{"formula": "cubic NaSrGeNbO₆", "sg": "F-43m", "xc": "BEEF-vdW", "isotropic shear modulus μ (Hill approximation) [GPa]": 106.7, "polycrystalline Young's modulus (Hill) [GPa]": 264.7, "second-order elastic constant C11 [GPa]": 312.0, "second-order elastic constant C12 [GPa]": 98.82, "second-order elastic constant C44 [GPa]": 106.8}
{"formula": "PbCrF6", "sg": "R-3", "xc": "PET-OMat-S (machine-learned potential)", "isotropic shear modulus μ (Hill approximation) [GPa]": 9.88, "polycrystalline Young's modulus (Hill) [GPa]": 22.01, "second-order elastic constant C11 [GPa]": 21.88, "second-order elastic constant C12 [GPa]": -5.35, "second-order elastic constant C13 [GPa]": 8.10, "second-order elastic constant C33 [GPa]": 30.89}
{"formula": "trigonal Ti₂FeF₉", "sg": "P-3m1", "xc": "CHGNet 0.3.0 (machine-learned potential)", "isotropic shear modulus μ (Hill approximation) [GPa]": 21.84, "polycrystalline Young's modulus (Hill) [GPa]": 59.99, "second-order elastic constant C11 [GPa]": 107.3, "second-order elastic constant C12 [GPa]": 56.20, "second-order elastic constant C13 [GPa]": 71.71, "second-order elastic constant C33 [GPa]": 99.03}
{"formula": "monoclinic Rb₂CaZn₂S₄", "sg": "C2/m", "xc": "DFT (r2SCAN)", "isotropic shear modulus μ (Hill approximation) [GPa]": 20.38, "polycrystalline Young's modulus (Hill) [GPa]": 50.78, "VRH Poisson's ratio": 0.246, "isotropic aggregate V_P [km/s]": 4.180, "polycrystalline transverse sound velocity [km/s]": 2.426}
{"formula": "CaFeBi2O6", "sg": "R3", "xc": "PET-OMat-S (machine-learned potential)", "isotropic shear modulus μ (Hill approximation) [GPa]": 47.35, "polycrystalline Young's modulus (Hill) [GPa]": 123.8, "second-order elastic constant C11 [GPa]": 183.6, "second-order elastic constant C12 [GPa]": 102.0, "second-order elastic constant C13 [GPa]": 66.97, "second-order elastic constant C33 [GPa]": 143.9}
{"formula": "hexagonal RbKNaAs", "sg": "P6₃mc", "xc": "DFT (PBEsol)", "isotropic shear modulus μ (Hill approximation) [GPa]": 9.67, "polycrystalline Young's modulus (Hill) [GPa]": 24.11, "second-order elastic constant C11 [GPa]": 32.71, "second-order elastic constant C12 [GPa]": 10.94, "second-order elastic constant C13 [GPa]": 8.99}
{"formula": "monoclinic Au₄Ni₂Li₃", "sg": "C2/m", "xc": "PET-OMat-S (machine-learned potential)", "isotropic shear modulus μ (Hill approximation) [GPa]": 31.93, "polycrystalline Young's modulus (Hill) [GPa]": 85.85, "VRH Poisson's ratio": 0.344, "isotropic aggregate V_P [km/s]": 3.395, "polycrystalline transverse sound velocity [km/s]": 1.655, "Debye temperature (elastic) [K]": 226.2}
{"formula": "tetragonal CuTi₂Sb₃", "sg": "P-4m2", "xc": "PET-OMAD-S (machine-learned potential)", "isotropic shear modulus μ (Hill approximation) [GPa]": 47.94, "polycrystalline Young's modulus (Hill) [GPa]": 123.9, "second-order elastic constant C11 [GPa]": 140.2, "second-order elastic constant C12 [GPa]": 86.75, "second-order elastic constant C13 [GPa]": 68.46, "second-order elastic constant C33 [GPa]": 165.3}
{"formula": "cubic PuCo₂", "sg": "Fd-3m", "xc": "DFT (PBEsol)", "remark": "doubtful: the cell is unstable against strain in DFT", "isotropic shear modulus μ (Hill approximation) [GPa]": 46.88, "polycrystalline Young's modulus (Hill) [GPa]": 125.6, "second-order elastic constant C11 [GPa]": 176.4, "second-order elastic constant C12 [GPa]": 107.2, "second-order elastic constant C44 [GPa]": 57.46, "VRH Poisson's ratio": 0.339}
{"formula": "Cd4STe3", "sg": "P3m1", "xc": "PET-OMat-S (machine-learned potential)", "isotropic shear modulus μ (Hill approximation) [GPa]": 13.41, "polycrystalline Young's modulus (Hill) [GPa]": 35.93, "second-order elastic constant C11 [GPa]": 55.36, "second-order elastic constant C12 [GPa]": 30.15, "second-order elastic constant C13 [GPa]": 25.04, "second-order elastic constant C33 [GPa]": 64.32}
{"formula": "monoclinic Rb₂Sn₃Te₅", "sg": "C2/m", "xc": "DFT (PBEsol)", "isotropic shear modulus μ (Hill approximation) [GPa]": 7.83, "polycrystalline Young's modulus (Hill) [GPa]": 20.35, "VRH Poisson's ratio": 0.300, "isotropic aggregate V_P [km/s]": 2.311, "polycrystalline transverse sound velocity [km/s]": 1.236, "Debye temperature (elastic) [K]": 122.5}
{"formula": "InAl3N3As", "sg": "Cm", "case": "on the lattice of InAl3N3P", "xc": "PET-OMat-S (machine-learned potential)", "isotropic shear modulus μ (Hill approximation) [GPa]": 34.51, "polycrystalline Young's modulus (Hill) [GPa]": 93.11, "VRH Poisson's ratio": 0.349, "isotropic aggregate V_P [km/s]": 5.927, "polycrystalline transverse sound velocity [km/s]": 2.853, "Debye temperature (elastic) [K]": 384.6}
{"formula": "monoclinic ScAu₆Zn", "sg": "Cm", "xc": "MACE-MPA-0 (machine-learned potential)", "isotropic shear modulus μ (Hill approximation) [GPa]": 18.22, "polycrystalline Young's modulus (Hill) [GPa]": 51.92, "maximum phonon frequency at Γ (simulation cell) [1/cm]": 183.3, "relative energy vs. P4/mmm ordering [meV atom⁻¹]": 1.973, "VRH Poisson's ratio": 0.425, "isotropic aggregate V_P [km/s]": 3.049}
{"formula": "Na2BeGeP2", "sg": "P3m1", "xc": "N12", "isotropic shear modulus μ (Hill approximation) [GPa]": 26.33, "polycrystalline Young's modulus (Hill) [GPa]": 66.60, "second-order elastic constant C11 [GPa]": 143.9, "second-order elastic constant C12 [GPa]": 31.82, "second-order elastic constant C13 [GPa]": 11.65}
{"formula": "trigonal Hg₃Mg₃SSe₅", "sg": "P3m1", "xc": "PET-MAD-S 1.6 (machine-learned potential)", "isotropic shear modulus μ (Hill approximation) [GPa]": 15.91, "polycrystalline Young's modulus (Hill) [GPa]": 42.97, "second-order elastic constant C11 [GPa]": 70.03, "second-order elastic constant C12 [GPa]": 39.51, "second-order elastic constant C13 [GPa]": 33.66, "second-order elastic constant C33 [GPa]": 77.96}
{"formula": "monoclinic Ba₄Au₂SbP", "sg": "P2/m", "case": "keeping the Ba₄Au₂AsP lattice", "xc": "DFT (PBEsol)", "isotropic shear modulus μ (Hill approximation) [GPa]": 13.82, "polycrystalline Young's modulus (Hill) [GPa]": 36.40, "VRH Poisson's ratio": 0.317, "isotropic aggregate V_P [km/s]": 2.828, "polycrystalline transverse sound velocity [km/s]": 1.464, "Debye temperature (elastic) [K]": 148.8}